La4P4SeS3 (Pmn21)
functional: r2SCAN
mean nearest-neighbour (NN) distance of selenium for a coordination number of 5: 3.004 Å